bcc tungsten / LDA (VWN) / density of states within about 0.2 eV of the Fermi level 0.480 states/eV per atom / mean Fermi velocity 8.284 10⁵ m/s
ordered Zr0.5Ti0.5O2 [C2/m], (001) surface plane, d_slab = 19.4 Å / PBEsol / electron affinity 5.29 eV
ordered InP0.5Sb0.5 [R3m], (11-20) surface plane, d_slab = 6.6 Å / PBEsol+D3(BJ) / electron affinity 4.50 eV
Al5GaN6 [Cm], C_N center (site 1 of 6), x_C = 8.33% / PBE / lattice constant a 11.52 Å / lattice constant b 3.157 Å / lattice constant c 7.481 Å / mean distance from the doped site to its 4 nearest neighbours 1.964 Å / change in volume per atom 1.507 %